Simulation summary

* monoclinic HfO2 [No. 14], Sr replacing Hf, net magnetization 2 μB (q = +2), 1 μB (q = +1), metastable geometry for q = +2: HSE06 (remark: such values missed their lab check) effective phonon energy at charge +2, +2/+1 configuration coordinate 24 meV, E_rel (q = +1, from the q = +2 geometry) 1.46 eV, HR factor, q = +1, starting at the q = +2 geometry 45, effective phonon energy at charge +1, +2/+1 configuration coordinate 28 meV, spectral width of the emission at T = 0 K (e⁻ capture, initial q = +2) 0.57 eV